First-principles data

| Formula | Case | Theory | Remark | DOS within ~0.2 eV of EF [states/eV per atom] |
|---|---|---|---|---|
| Ca-Pd-In compound CaPd4In2 | film with its surfaces parallel to the (100) planes, around 8 Å in thickness, indices relative to the ordered structure's axes | HSE06 | doubtful | 0.355 |